First-principles data

1. CH3C(O)CHCHCHCH* on Rh(111): r2SCAN+rVV10//rev-vdW-DF2 (remark: the same calculation in rev-vdW-DF2 missed its lab check; the slab's lower magnetic state isn't used) formation energy (gas-phase references: CH4, H2O, H2) 5.18 eV
2. InGaZnO4 (amorphous), In atom (bonded to 5 O; 3.04 Å from the defect) at interstitial H (charge +1; as a hydroxyl; nearest metals In at 2.5 Å, Ga at 2.6 Å, Ga at 2.7 Å, Zn at 2.7 Å and In at 3.0 Å): r²SCAN (remark: such values missed their lab check, which had only other elements; a learned potential made the glass) C_Q (e²qQ/h) of ¹¹⁵In -229 MHz, quadrupolar asymmetry 0.60
3. amorphous indium-gallium oxide (3:1 In:Ga), O atom (bonded to 4 In and 1 Ga; 3.43 Å from the defect) at interstitial H (charge +1; as a hydroxyl; nearest metals In at 2.6 Å, In at 2.7 Å, In at 2.8 Å, Ga at 2.9 Å and In at 3.5 Å): r²SCAN (remark: such values missed their lab check; a learned potential made the glass) ¹⁷O quadrupole coupling constant (C_Q) 2.22 MHz, quadrupolar asymmetry 0.19
4. LaPd (space group Cmcm), relaxed using the r2SCAN functional, a the shortest axis and b the longest: HSE06 Sharvin conductance per unit area through the (111) plane 0.629 ×10¹⁵ S/m²
5. amorphous indium-gallium oxide (1:1 In:Ga), O atom (neighbours In at 2.12 Å (which has 5 O), In at 2.17 Å (6 O), In at 2.20 Å (6 O), In at 2.30 Å (6 O)), defect-free quenched configuration #3: r2SCAN ΔSCF (remark: not checked against measurements; a learned potential made the glass) core-electron binding energy shift ΔCEBE of O 1s from the O mean in the defect-free film -0.11 eV
6. vacant O site in amorphous In–Ga–Zn oxide (In:Ga:Zn = 5:1:6), realization no. 7 of the 162-atom cell: HSE06 (relaxed in HSE06) (remark: a learned potential made the glass; not checked against measurements; the highest saddle's energy is only estimated; corrected for the glass's own relaxation) percolation barrier for migration, referenced to the deepest site, charge +2 1.29 eV
7. amorphous In-Ga-Zn oxide (In:Ga:Zn = 1:4:1), O atom (neighbours Ga at 1.78 Å (which has 4 O), Ga at 1.79 Å (4 O); 2.95 Å from the defect) at an O vacancy holding one H (charge -1; as H on metal; the missing O was bonded to 3 Ga; nearest metals Ga at 1.5 Å, Ga at 1.6 Å, Ga at 2.1 Å, Ga at 2.7 Å and Ga at 3.4 Å): r²SCAN (remark: not checked against measurements; a learned potential made the glass; metals trap two of the electrons, and in HSE06 such forms are almost never as stable as charge +1; without the cell's charged background, about 0.2 eV higher per unit of positive charge; with the core hole its sign may differ) initial-state O 1s core-level shift (CLS) from the mean O binding energy in the defect-free film -0.74 eV, initial-state O 1s core-level binding energy shift relative to the same atom in the defect-free structure -1.25 eV
8. m-hafnium oxide, O self-interstitial (O_{i}), charge +1, spin 1/2, about C1 symmetry, nucleus: O with 1 O at 1.38 Å and 3 Hf at 2.17 to 2.34 Å, 1.38 Å from the atom with the most spin: HSE06 p contribution to the site's PAW-sphere spin magnetisation 0.117 electrons
9. single Ru adatom at an A step (with a square microfacet), with Mg in every third site of its edge, of Ru(0001): transition-state theory on RPBE with PBEsol's prefactor (remark: the same calculation in r2SCAN+rVV10 missed its lab check on barriers; the adatom is metastable, as it's lower once it enters or rearranges the surface; the added element's arrangement is assumed; the prefactor is assumed, and may be tenfold off) exchange-mediated step-descent rate per path, 25 °C 5100 s⁻¹, exchange-mediated step-descent rate per path, 100 °C 300000 s⁻¹, exchange-mediated step-descent rate per path, 250 °C 3.1e+07 s⁻¹, exchange-mediated step-descent rate per path, 400 °C 4.1e+08 s⁻¹
10. loss of one H atom from adsorbed N2H4 to the Hf/N-terminated HfN(100) surface, leaving NH2NH* and H*: harmonic transition-state theory on optB88-vdW//rev-vdW-DF2 (remark: the same calculation in rev-vdW-DF2 missed its lab check on barriers; the program warned about an electronic state; the barrier may be too low, as DFT didn't follow the whole path) log10 of the rate constant of the forward reaction in s⁻¹ at 200 °C 6.6, log10 of the rate constant of the forward reaction in s⁻¹ at 300 °C 7.7, log10 of the rate constant of the forward reaction in s⁻¹ at 400 °C 8.4, log10 of the reverse rate constant in s⁻¹ at 300 °C, per site at unit coverages -2.4
11. amorphous phase of TiO2, reaction Ti-O + HF → Ti-F + H-O of one molecule with one Ti-O bond, for one 1.88 Å Ti–O bond chosen for its low-energy transition state, attacked Ti coordinated by 6 O, leaving O by 3 Ti, Ti–O–Ti angles 94° and 131° to that bond: rev-vdW-DF2 on r2SCAN+rVV10 geometries (remark: the same calculation in r2SCAN+rVV10 missed its lab check on reaction energies; a learned potential made the glass; other bonds change too; the search is unsure in glasses with a metal; the attacked bond doesn't fully break) reaction energy relative to the gas-phase molecule and the pristine glass (negative = exothermic) -0.28 eV
12. amorphous SiO2 with 4.1 OH per nm², band of the bend of CH bonded to two C and Hf (the 5th highest in wavenumber of 5 such; 3 modes per cell) at the reacting site before the step O-H* + O-Hf(C5H5)(NMe2)2* → (O)2Hf(C5H5)(NMe2)* + HNMe2 (earlier: HfCp(NMe2)3 binds at O-H and loses NMe2 as HNMe2), 1.5 nm² cell: GGA-PBEsol (remark: such values missed their lab check in r2SCAN+rVV10; one small patch, and a learned potential made the glass) intensity-weighted mean harmonic frequency 793 cm^-1
13. niobium disilicide (space group P6222), Si_Nb-V_Nb pair: r²SCAN (remark: not checked against measurements; a lower path may exist) migration volume ΔVm along [001] 12.5 Å^3, harmonic TST attempt frequency (Vineyard) for hops along c 23 THz, magnitude of the imaginary frequency at the saddle point along c 2.1 THz
14. bare (100) face of Si0.5Ge0.5 reconstructed into a p(2×2) pattern of tilted dimers, one impact of a neutral 25 eV Ar atom, incident along the normal, aimed at a point 0.1 Å from the highest Si atom, on a line that passes 0.10 Å from Si 0.9 Å below the top and 1.97 Å from Ge 3.1 Å below the top, slab at 0 K: r2SCAN molecular dynamics (remark: one trajectory, not a mean) kinetic energy of all atoms neither sputtered nor reflected at the end of the run (452 fs) 3.61 eV, net potential energy gained by the end of the 452 fs simulation 12.09 eV, final energy loss to the surrounding solid through damping after 452 fs 6.95 eV
15. gas-phase dissociative electron attachment e⁻ + AlMe2(dmae) → AlMe(dmae) + CH3⁻, dmae: 2-dimethylaminoethoxo: ωB97M-V//ωB97X-D3(BJ) (remark: not checked against measurements) thermochemical threshold at 0 K 3.79 eV
16. Cu2O (space group Pn-3m), C on O's site: r2SCAN with HSE06 band edges highest stable charge state 2 e
17. an isolated pair of neutral Sc and Ni atoms, lowest electronic state found, relative to the separate atoms: scalar-relativistic CCSD(T) (remark: not checked against measurements) pair interaction energy at an interatomic distance of 1.2 Å 20.12 eV, pair interaction energy at an interatomic distance of 1.3 Å 10.68 eV, pair interaction energy at an interatomic distance of 1.4 Å 5.041 eV, pair interaction energy at an interatomic distance of 1.5 Å 1.756 eV, pair interaction energy at an interatomic distance of 1.6 Å -0.139 eV, pair interaction energy at an interatomic distance of 1.8 Å -1.810 eV
18. SiH3F surface species on C54-TiSi2(131) with Si and Ti in the outermost layer (axis lengths a < b < c): RPBE//rev-vdW-DF2 (remark: the same calculation in rev-vdW-DF2 missed its lab check) binding energy to the surface (negative if bound) -0.63 eV, formation energy (gas-phase references: HF, SiH4, H2) -1.61 eV
19. interstitial B at the Si-terminated CoSi2(111)/Ru(0001) coincidence interface, area per solute 0.86 nm², surface cell ratio 7:13, relative rotation 5.2°, residual Ru strain 2% / 2%: GGA-PBEsol (remark: the same calculation in r2SCAN missed its lab check; an idealized interface, with no sites tried inside the Ru; the conductor would break within itself first) Rice-Wang change in cleavage work per impurity atom (negative when embrittling), impurity left on the Ru side of the cleaved interface -0.02 eV
20. cleavage of the Si–O bond by aqueous HF2⁻ in the Si(OH)3-OSiH3 cluster model of SiO2, 3 extra explicit H2O, [etchant] = 1 M, associative pathway: LC-ωPBE-D3(BJ)/SMD//B3LYP-D4 (remark: this method missed its lab check) ΔG of the reactant complex vs. separated reactants (25 °C) 19.6 kJ/mol, ΔG at 25 °C from the separated reactants to the first transition state (Si–F bond formation with hydrogen transfer) 51.4 kJ/mol, Gibbs free energy change for forming the intermediate adduct from the separated reactants at 25 °C 36.8 kJ/mol, Gibbs free energy of TS2 (Si–O bond cleavage with H transfer) relative to the separated reactants at 25 °C 48.2 kJ/mol, Gibbs energy ΔG of the post-reactive complex relative to the reactants at infinite separation (25 °C) 12.2 kJ/mol
21. surface reaction Al(CH3)Cl_ads → Al(CH3)_ads + Cl_ads on single-crystal W(110): harmonic transition-state theory on r2SCAN+rVV10//rev-vdW-DF2 (remark: the same calculation in rev-vdW-DF2 missed its lab check on barriers) log10 of the reverse rate constant in s⁻¹ at 300 °C, per site at unit coverages 8.7
22. the aqueous equilibrium [Al(C6H5O2)(H2O)4]²⁺ ⇌ [Al(C6H4O2)(H2O)4]⁺ + H⁺, ligand, in any protonation state: catecholate: DLPNO-CCSD(T)/CBS//B3LYP-D4 plus ωB97M-V/SMD solvation with no outer waters and a literature proton hydration energy (remark: the same calculation in ωB97M-V/SMD missed its lab check; the method's mean absolute error on like measurements is 4.4 log units) acid dissociation exponent at 25 °C -2.5
23. aqueous oxidation of the Si-Si bond of SiH2(OH)-Si(GeH3)3 (a cluster model of SiGe) by HO2⁻, extra explicit H2O: 3, etchant: 1 mol/L, reaction type: multistep oxidation: LC-ωPBE-D3(BJ)/SMD//B3LYP-D4 (remark: this method missed its lab check; the change with temperature is unreliable) lg(k/s⁻¹) per bond from Eyring theory at 80 °C and c(etchant) = 1 mol/L 6.1
24. Si(001)-2×1 with all other surface sites capped by H, band of the twist of SiH2 bonded to C and Ge (mixed with the rock of CH3 bonded to Si; one mode per cell) at the reacting site after the step SiH3CH3(g) → SiH2CH3* + H* (at the two atoms of one dimer (bare Ge and bare Ge)), 2.4 nm² per periodic cell: r2SCAN+rVV10 (remark: the product may have lower forms) band position (harmonic approximation) 608 cm^-1, harmonic wavenumber ν̃ of the deuterated analogue (D instead of H) 436 cm^-1